formula	space group	system	method	density of electronic states g(E) within roughly 0.2 eV on either side of the Fermi level [states/eV per atom]
YSc2N3	#164	(10-10) slab, 8.5-Å-thick slab	DFT (PBE)	0.378
Al4Pt	#87	(110) slab, 13.1-Å-thick slab	DFT (PBEsol)	0.396